| Formula | Symmetry | Case | Method | Remark | p-orbital spin population in the atom's PAW sphere [electrons] |
|---|---|---|---|---|---|
| monoclinic hafnium oxide | P21/c | In–In complex (In_Hf–In_Hf), charge -1, spin 1/2, about C1 symmetry, nucleus: O with 3 Hf at 2.04 to 2.15 Å, 2.74 Å from the atom with the most spin | HSE | this charge is never the stable one | 0.045 |
| tetragonal germanium dioxide | - | Mo substituting for Ge, charge +1, spin 1/2, about D2h symmetry, nucleus: O with 3 Ge at 1.88 to 1.92 Å, 3.45 Å from the atom with the most spin, mean of 4 alike | HSE | - | 0.004 |
| ordered Hf0.5Zr0.5O2 | Pc | Ga–N complex (Ga_Hf–N_O), polar orthorhombic phase, Hf and Zr in alternate (001) planes, charge +3, spin 1/2, on the O site with 1 Hf and 2 Zr at a mean 2.11 Å, about C1 symmetry, nucleus: N with 2 O at 1.30 to 1.35 Å and 1 Ga at 1.93 Å, part of the defect and with the most spin | HSE | - | 0.382 |
| monoclinic ZrO2 | P21/c | C on O's site next to Y on Zr's site, charge +2, spin 1/2, on the O site with 3 Zr at a mean 2.09 Å, about C1 symmetry, nucleus: O with 4 Zr at 2.13 to 2.32 Å, 2.59 Å from the atom with the most spin | HSE | - | 0.008 |
| tetragonal strontium titanate | - | Mn substituting for Ti, charge 0, spin 3/2, about C1 symmetry, nucleus: O with 1 Ti at 1.91 Å, 1 Mn at 1.96 Å and 3 Sr at 2.68 to 2.77 Å, 1.96 Å from the atom with the most spin | HSE | some of the distortion may be the host's own; its structure isn't quite that of the measured centre | -0.006 |
| sinoite (disilicon dinitride oxide) | - | Ni substituting for Si, charge 0, spin 2, about C1 symmetry, nucleus: O with 1 Si at 1.60 Å and 1 Ni at 1.77 Å, 1.77 Å from the atom with the most spin | HSE | - | 0.185 |
| monoclinic gallium oxide | - | Cl–Mg complex (Cl_O–Mg_Ga), charge +1, spin 1/2, on the O site with 3 Ga at a mean 1.91 Å and the Ga site with 6 O at a mean 2.00 Å, about C1 symmetry, nucleus: O with 2 Ga at 1.92 to 2.09 Å and 1 Mg at 2.17 Å, with the most spin | HSE | - | 0.696 |
| alpha-quartz silica | P3221 | As–Ga complex (As_Si–Ga_Si), charge +1, spin 1/2, about C1 symmetry, nucleus: O with 2 Si at 1.59 to 1.64 Å, 2.54 Å from the atom with the most spin | HSE | HSE06, which gave the structure, may spread the hole too far | 0.052 |